(11-20) Be6Al2O9 surface in P-31m, trigonal / r²SCAN / γ_surf 1.49 J/m2
LuReN3 in Pnma, (001) surface / r²SCAN / γ_surf 1.33 J/m2
As2Te3 (arsenic telluride) in Cmc2_1, orthorhombic, (001)-oriented surface / r²SCAN+D4 / γ_surf 0.13 J/m2
ThZr2Fe9 in R-3m, (10-14) surface / r²SCAN / γ_surf 2.32 J/m2
(0001) BeW2N4 surface in R3m, rhombohedral / r²SCAN (remark: may be polar) / γ_surf 1.87 J/m2
MnCoB in Fmmm, (111) surface / r²SCAN / γ_surf 2.27 J/m2
TiWN2 in P63/mmc, (10-13) surface / r²SCAN / γ_surf 1.43 J/m2
GeO2 (germanium dioxide) in Pa-3, cubic, (110)-oriented surface / r²SCAN / γ_surf 1.06 J/m2
NbAs2 in C2/m, (20-1) surface / r²SCAN / γ_surf 1.10 J/m2
(011) Sr2Ca2MnTiGe2O12 surface in P1, triclinic / r²SCAN / γ_surf 1.36 J/m2
(201) YCo2Cu3 surface in Pmma, orthorhombic / r²SCAN / γ_surf 1.63 J/m2
(021) Ti4MnGaAl2 surface in Pmmm, orthorhombic / r²SCAN / γ_surf 1.70 J/m2
CaScCCl in P63mc, (10-10) surface / r²SCAN / γ_surf 0.86 J/m2
LuNi4Sn2 in I4/mcm, (110) surface, no spin / r²SCAN / γ_surf 1.57 J/m2
LaTaON2 (lanthanum tantalum oxynitride) in I2_12_12_1, orthorhombic, (110)-oriented surface / r²SCAN+rVV10 / γ_surf 1.83 J/m2
(102) GaAsSe surface in Pnma, orthorhombic / r²SCAN / γ_surf 0.33 J/m2
B20 NiSi in P213, (110) surface, no spin / r²SCAN / γ_surf 1.03 J/m2
(021) PaTiN3 surface in Pnma, orthorhombic / r²SCAN / γ_surf 1.67 J/m2
(112) KTlBr4 surface in P2_12_12_1, orthorhombic / r²SCAN+rVV10 / γ_surf 0.20 J/m2
(100) Mn2CoSi surface in P4/nmm, tetragonal / r²SCAN / γ_surf 1.95 J/m2
(0001) MnCu4Ga surface in P-3m1, trigonal / r²SCAN / γ_surf 1.05 J/m2
(01-11) CaMg3Zn2P4 surface in P-3m1, trigonal / r²SCAN / γ_surf 0.78 J/m2
(112) Ta2CoB2 surface in Immm, orthorhombic / r²SCAN / γ_surf 3.25 J/m2
(20-1) Mg9Sb4As2 surface in C2/m, monoclinic / r²SCAN+rVV10 / γ_surf 0.59 J/m2
(041) Li2Au5Al surface in Pbam, orthorhombic / r²SCAN / γ_surf 0.86 J/m2
(010) Li4HfF8 surface in Pnma, orthorhombic / r²SCAN / γ_surf 0.56 J/m2
(111) Mn3PdF8 surface in P2, monoclinic / r²SCAN+U (remark: may be polar) / γ_surf 0.62 J/m2
(111) NaAsN2 surface in I-42d, tetragonal / r²SCAN (remark: may be polar) / γ_surf 1.40 J/m2
(112) Cu3AlTe4 surface in I-42m, tetragonal / r²SCAN+rVV10 / γ_surf 0.49 J/m2
(103) CuFe2O2F4 surface in P4_2/mnm, tetragonal / r²SCAN+rVV10 / γ_surf 0.98 J/m2
(10-12) HfTi7 surface in P-6m2, hexagonal / r²SCAN / γ_surf 2.21 J/m2
Co2Al2Si in P-4c2, (103) surface, no spin / r²SCAN / γ_surf 1.91 J/m2